formula	symmetry	observed	functional	remark	result
I3Li4S2Sb	P2_1	-	r2SCAN+D4	-	theoretical density 3.88 g/cm^3; signed distance to the hull of all other phases (positive above) 40 meV per atom
zirconium rhenium phosphide ZrReP	Pnma	-	DFT (PBE)	-	incompressibility 219 GPa
Y3Ir intermetallic	Pnma	-	DFT (r2SCAN)	-	volume per atom 27.2 Å3/atom
B2EuO6Zr	R-3	-	DFT (r2SCAN)	the magnetic order is undecided	largest local moment 6.77 Bohr magnetons; magnetic polarization J 0.67 T; min(E_non-FM) − EFM 1 meV per magnetic atom
BLi3N2	C2/m	-	r2SCAN+rVV10	-	calculated minimum direct band gap 4.39 eV
rock-salt CsH	-	-	DD-RSH-CAM with spin-orbit coupling	-	calculated lowest direct band-to-band transition energy minus band gap in DD-RSH-CAM 0.00 eV
FeCrO3F3	C2/m	-	DFT (PBE)	-	enthalpy of formation -1.92 eV atom⁻¹
A15 PdTi3	-	-	DFT (r2SCAN)	the magnetic order is undecided	largest local moment 0.44 Bohr magnetons; magnetic polarization J 0.09 T; magnitude of the spin polarization at the Fermi level 1 %; min(E_non-FM) − EFM -6 meV per magnetic atom
cesium cobalt tungsten chloride Cs3Co2W2Cl13	Cm	-	r2SCAN+U+rVV10	-	volume per atom 27.1 Å3/atom
RbLuSeBr2	Pnma	-	r2SCAN+rVV10	-	theoretical density 5.24 g/cm^3; E_coh per atom 4.15 eV atom⁻¹
tantalum vanadium aluminum boride TaV2Al3B3	Cmcm	-	DFT (PBE)	-	enthalpy of formation -0.51 eV atom⁻¹
manganese scandium oxide MnScO3	R-3	MnScO3 (hexagonal YMnO3 type, P63cm): ordered moment = 4 μB (for Mn, approximate, neutron diffraction)	r2SCAN+U	the magnetic order is undecided	largest local moment 4.06 Bohr magnetons; magnetic polarization J 0.84 T; min(E_non-FM) − EFM 0.0 meV per magnetic atom
Br4OPaTl	C2/m	-	hybrid DFT (HSE06)	-	calculated minimum direct band gap 3.48 eV
VMo3 intermetallic	P4/mmm	-	DFT (r2SCAN)	-	shear modulus μ 107 GPa; elastic modulus (E) 282 GPa
B2EuF6O	P-1	-	r2SCAN+rVV10	the magnetic order is undecided	magnetic moment 0.70 μB per atom
HLaNiO3	Pmc2_1	-	r2SCAN+U	-	magnetic moment 0.00 μB per atom
As4S3Te2	P2_1/m	-	r2SCAN+D4	-	enthalpy of formation -0.06 eV atom⁻¹
Tc2Be3B	P63/mmc	-	DFT (r2SCAN)	-	volume per atom 9.2 Å3/atom
GeNi2Se4	P-4m2	-	r2SCAN+rVV10	the magnetic order is undecided	largest local moment 0.87 Bohr magnetons; magnetic polarization J 0.00 T; magnitude of the spin polarization at the Fermi level 0.0 %; min(E_non-FM) − EFM -1 meV per magnetic atom
CaK3MgO6Sb	C2	-	DFT (r2SCAN)	-	theoretical density 3.93 g/cm^3; signed distance to the hull of all other phases (positive above) 9 meV per atom; E_coh per atom 4.34 eV atom⁻¹
OsSSe	P2_13	-	DFT (PBE)	-	volume per atom 16.6 Å3/atom
CsO3P	Pnma	CsO3P (phase not stated): formation enthalpy = -296.7 kcal/mol (298 K)	r2SCAN+rVV10	-	enthalpy of formation -2.48 eV atom⁻¹
potassium manganese bromide K2MnBr6	Fm-3m	-	DFT (PBE)	-	magnetic moment 0.00 μB per atom
orthorhombic MnO3Y	Pnma	MnO3Y (hexagonal, P63cm): optical gap = 1.28 eV (single crystal, 298 K, absorption edge)	PBE+U	-	calculated minimum direct band gap 0.59 eV